Q: What does DFT (r2SCAN) give for RhYF6 (R-3, No. 148) (T = 600 K)?
A: The ω at 50% κ_ph accumulation is 43 cm^-1 and the ω at 90% κ_ph accumulation is 193 cm^-1.

Q: What does DFT (r2SCAN) give for BaAu2P4 (Fddd) (at 300 K)?
A: The median speed of the phonons responsible for heat conduction along the hardest heat-flow direction is 1.1 km s⁻¹ and the median relaxation time of heat-carrying phonons along the lowest-κ direction is 18 ps.

Task: estimate the DFT (r2SCAN) result for thulium formate (R3m, No. 160) (remark: signs depend on the cell's orientation).
Answer: nonlinear optical coefficient d22 1.88 pm/V, nonlinear optical coefficient d33 -0.57 pm/V and nonlinear optical coefficient d31 -0.31 pm/V

Q: What does DFT (r2SCAN) give for ZnCaGeO4 (Cmcm, No. 63) (T = 300 K)?
A: The cubic-to-harmonic force ratio in percent at classical thermal displacements is 17, the percentage contribution of four-phonon processes to the scattering of heat-carrying phonons is 6 and the 100 × κ_C/(κ_P + κ_C) is 4.

Task: estimate the r2SCAN with spin–orbit coupling result for p-type carriers in GaMgN (P4/nmm, No. 129) (remark: The undoped crystal's own electrons and holes change the coefficient by 10 μV/K or more up to 10²¹ per cm³ at 300 K, up to 10²¹ at 600 K and up to 10²¹ at 900 K, and the second set's often at heavier doping and lower temperature too. Those values, of which some even have their sign reversed, hang on the overlap, and on giving electrons and holes the same relaxation time. r2SCAN can close a real gap).
Answer: thermoelectric power at 300 K and a carrier density of 1e+18 cm⁻³ -1 μV/K, thermoelectric power at 300 K and a carrier density of 1e+19 cm⁻³ -1 μV/K, thermoelectric power at 300 K and a carrier density of 1e+20 cm⁻³ -1 μV/K and thermoelectric power at 300 K and a carrier density of 1e+21 cm⁻³ -2 μV/K

Task: estimate the HSE06 with spin–orbit coupling result for holes in CuCd2GaS4 (Cm).
Answer: thermoelectric power at 600 K and a carrier density of 1e+18 cm⁻³ 660 μV/K, thermoelectric power at 600 K and a carrier density of 1e+19 cm⁻³ 463 μV/K, thermoelectric power at 600 K and a carrier density of 1e+20 cm⁻³ 269 μV/K and thermoelectric power at 600 K and a carrier density of 1e+21 cm⁻³ 106 μV/K

Task: estimate the DFT (r2SCAN) result for OsNa5O6 (C2/m, No. 12) (T = 300 K).
Answer: ω at 50% κ_ph accumulation (100 nm grains) 89 cm^-1 and ω at 90% κ_ph accumulation (100 nm grains) 523 cm^-1

Q: What does DFT (r2SCAN) give for wurtzite-derived Mg2SbN3 (T = 300 K)?
A: The ω at 50% κ_ph accumulation (100 nm grains) is 114 cm^-1 and the ω at 90% κ_ph accumulation (100 nm grains) is 278 cm^-1.

Task: estimate the DFT (r2SCAN) result for SrBaSiO4 (P212121, No. 19).
Answer: high-frequency dielectric constant 3.24, phonon contribution to the static permittivity 9.89, refractive index 1.80, optical birefringence 0.030, below-gap reflectance 0.082 and electronic polarizability 10.6 Å³ per formula unit

Q: What does r2SCAN with spin–orbit coupling give for electron transport in BaIn2P4O14 (C2/c, No. 15)?
A: The thermoelectric power at 300 K and a carrier density of 1e+18 cm⁻³ is -406 μV/K, the thermoelectric power at 300 K and a carrier density of 1e+19 cm⁻³ is -215 μV/K and the thermoelectric power at 300 K and a carrier density of 1e+20 cm⁻³ is -69 μV/K.

Task: estimate the DFT (r2SCAN) result for CdAg4Ge2S7 (Cc, No. 9).
Answer: high-frequency dielectric constant 6.63, phonon contribution to the static permittivity 3.40, refractive index 2.57, optical birefringence 0.099, below-gap reflectance 0.194 and electronic polarizability 49.4 Å³ per formula unit

Q: What does DFT (r2SCAN) give for Cr4MgAgSe8 (F-43m, No. 216) (T = 600 K)?
A: The cubic-to-harmonic force ratio in percent at classical thermal displacements is 27, the percentage contribution of four-phonon processes to the scattering of heat-carrying phonons is 13 and the 100 × κ_C/(κ_P + κ_C) is 7.

Task: estimate the DFT (r2SCAN) result for In3SbO7 (Cmcm, No. 63).
Answer: V/N 12.2 Å3/atom

Q: What does DFT (r2SCAN) give for hcp aluminum (P63/mmc, No. 194) (T = 300 K)?
A: The ω at 50% κ_ph accumulation (100 nm grains) is 184 cm^-1 and the ω at 90% κ_ph accumulation (100 nm grains) is 256 cm^-1.

Q: What does r2SCAN with spin–orbit coupling give for electron transport in BaCa6O17P4 (R-3m, No. 166)?
A: The thermoelectric power at 300 K and a carrier density of 1e+18 cm⁻³ is -433 μV/K, the thermoelectric power at 300 K and a carrier density of 1e+19 cm⁻³ is -240 μV/K, the thermoelectric power at 300 K and a carrier density of 1e+20 cm⁻³ is -84 μV/K and the thermoelectric power at 300 K and a carrier density of 1e+21 cm⁻³ is -16 μV/K.

Q: What does DFT (r2SCAN) give for tantalum hemicarbide (Pnnm, No. 58)?
A: The phonon energy at which the cumulative resistivity at 77 K reaches 50% of its total is 18 meV.